Calculated properties

Formula & Symmetry & Method & Result \\
\hline
tetragonal AgGeSeF & P4/nmm, tetragonal & HSE & computed minimum direct band gap 2.159 eV \\
orthorhombic dichromium carbide & Fddd, orthorhombic & r²SCAN & mean atomic volume 8.8 Å³/atom \\